Calculated properties

According to PBE, SnZn2GeO6 in R3 ((10-10) in-plane biaxial strain of +1.5%) has a hole eff. mass (directional harmonic avg.) of 2.533 m_e.
According to r²SCAN, Cu4ICl3 in P-43m ((111) in-plane biaxial strain of -2%) has a hole eff. mass (directional harmonic avg.) of 0.839 m_e, a strain-induced change in total energy of 3.956 meV per atom and an average in-plane stress (σxx + σyy)/2 (tensile > 0) of -1.337 GPa.
At the PBE level, CdPbTe2 in P3m1 (1 GPa) shows a hole eff. mass (directional harmonic avg.) of 0.396 m_e.
According to vdW-DF-cx, TiHgO2Cl2 in Pmm2 (remark: doubtful) has a hole eff. mass (directional harmonic avg.) of 1.404 m_e.